We ran DFT-PBEsol on iron aluminum germanide (FeAlGe) (space group #129) and found that its electronic density of states near the Fermi level (within about 0.2 eV) is 0.642 states/eV per atom, its Voigt–Reuss–Hill shear modulus is 78.16 GPa, its Hill Young's modulus E_H is 198.3 GPa, its elastic modulus C11 is 255.1 GPa, its elastic modulus C12 is 53.45 GPa and its elastic modulus C13 is 97.58 GPa.
When V3S3Se2Te (space group P3m1) is calculated with rev-vdW-DF2, the electronic density of states near the Fermi level (within about 0.2 eV) is 0.598 states/eV per atom, the spin polarization ratio near the Fermi energy is -32.03 % and the largest atomic spin magnetic moment is 0.830 μ_B.
We ran r²SCAN+SOC on In3As2Sb (space group #71) ((001) in-plane biaxial strain of +2%) and found that its electronic density of states near the Fermi level (within about 0.2 eV) is 0.543 states/eV per atom.
We ran LAK on Ta2Nb2CN3 (space group #8) (under uniaxial strain of -3% in the [100] direction, other dimensions fixed) and found that its electronic density of states near the Fermi level (within about 0.2 eV) is 0.296 states/eV per atom.
When Ni7Au2 intermetallic (space group #189) is calculated with DFT-PBEsol, the electronic density of states near the Fermi level (within about 0.2 eV) is 1.900 states/eV per atom, the spin polarization ratio near the Fermi energy is -80.47 %, the Voigt–Reuss–Hill shear modulus is 26.03 GPa, the Hill Young's modulus E_H is 74.78 GPa, the elastic modulus C11 is 244.2 GPa and the elastic modulus C12 is 218.7 GPa.
We ran hybrid DFT (HSE06) on scandium silver germanide (ScAgGe2) (space group #129) and found that its electronic density of states near the Fermi level (within about 0.2 eV) is 0.397 states/eV per atom, its Voigt–Reuss–Hill shear modulus is 48.28 GPa, its Hill Young's modulus E_H is 122.8 GPa, its elastic modulus C11 is 145.8 GPa, its elastic modulus C12 is 77.90 GPa and its elastic modulus C13 is 56.62 GPa.
We ran HSEsol on L10 AuCu (space group #123) (uniaxial strain ε = +1.6% along [110]) and found that its electronic density of states near the Fermi level (within about 0.2 eV) is 0.247 states/eV per atom.
When Mg4Pt2GaSn intermetallic (space group #187) is calculated with DFT-PBEsol, the electronic density of states near the Fermi level (within about 0.2 eV) is 0.183 states/eV per atom.
When Ru2Ir3Co (space group Amm2) is calculated with DFT-PBEsol, the electronic density of states near the Fermi level (within about 0.2 eV) is 1.080 states/eV per atom, the spin polarization ratio near the Fermi energy is 2.65 % and the largest atomic spin magnetic moment is 0.842 μ_B.
When titanium selenide (TiSe2) (space group #186) ((0001) in-plane biaxial strain of +1.6%) is calculated with N12 (remark: doubtful: the average over energy may be far from the value at the Fermi level itself, and can even change the other way), the electronic density of states near the Fermi level (within about 0.2 eV) is 0.371 states/eV per atom.
We ran DFT (r2SCAN) on Ru4PtGa5 (space group P4/mmm) and found that its electronic density of states near the Fermi level (within about 0.2 eV) is 0.648 states/eV per atom.
We ran hybrid DFT (HSE06) on PtAl4Si (space group P4/mmm) and found that its electronic density of states near the Fermi level (within about 0.2 eV) is 0.166 states/eV per atom.